First-principles data

In2AlSb3 (I4/mmm), under uniaxial strain of +3% in the [110] direction by DFT-r2SCAN -> volume 27.1 Å³/atom